DFT results

Task: estimate the RPBE against the same mixture result for Rb2PtCl4 (P4/mmm) (compare: mixture).
Answer: E_RPBE(compound) − E_RPBE(competing-phase mixture) -42 meV atom⁻¹

Task: estimate the RPBE against the same mixture result for Hf3GeO8 (Pca21) (compare: mixture).
Answer: E_RPBE(compound) − E_RPBE(competing-phase mixture) 26 meV atom⁻¹

Task: estimate the RPBE against the same mixture result for Pb(OH)4 (Fdd2) (compare: mixture).
Answer: E_RPBE(compound) − E_RPBE(competing-phase mixture) 65 meV atom⁻¹

Q: What does RPBE against the same mixture give for KFe4Se4 (Amm2) (compare: mixture)?
A: The E_RPBE(compound) − E_RPBE(competing-phase mixture) is 33 meV atom⁻¹.

Task: estimate the RPBE against the same mixture result for CeMgF6 (Fm-3m) (compare: mixture).
Answer: E_RPBE(compound) − E_RPBE(competing-phase mixture) -61 meV atom⁻¹

Q: What does RPBE against the same mixture give for Pd3Sb (Fm-3m) (compare: mixture)?
A: The E_RPBE(compound) − E_RPBE(competing-phase mixture) is 59 meV atom⁻¹.

Q: What does RPBE against the same mixture give for VCo5Pt2 (Amm2) (compare: mixture)?
A: The E_RPBE(compound) − E_RPBE(competing-phase mixture) is 14 meV atom⁻¹.